First-principles data

[HSE06] ordered Hf0.5Zr0.5O2 in No. 7, Sr_Hf-La_Zr associate, ordered alloy, lowest-energy configuration for each charge state (remark: the pair may not be bound; its two charges lie on unlike sites or axes; not checked against measurements): E(−3/−1) - E_VBM = 1.46 eV, dε(-1/-3)/dP, referenced to the VBM = 4 meV/GPa, pressure derivative of the (-1/-3) level depth below the conduction-band minimum = 6 meV/GPa
[r2SCAN+rVV10 with HSE06 band edges] ordered AlSb0.75As0.25 in No. 215, F_As center, ordered alloy (remark: spin-orbit coupling matters here, and is left out): E(0/+2) - E_VBM = 0.42 eV, E_CBM - E(0/+2) = 1.00 eV
[DD-r2SCAN] Ge, Ga_Ge-Al_Ge associate, μ_tot(q = -1) = 1 μB, μ_tot(q = -2) = 0 μB (remark: the pair isn't bound at some charges): E(−2/−1) - E_VBM = 0.23 eV, E_CBM - E(−2/−1) = 0.47 eV
[r²SCAN] interstitial Y atom in organosilicate glass (SiCOH) with one methyl per three Si atoms, lowest-energy site per supercell, averaged over supercells (remark: not checked against measurements; the glass is a bond-switching model): E(+1/+2) - E_VBM = 1.78 eV, E(0/+1) - E_VBM = 4.60 eV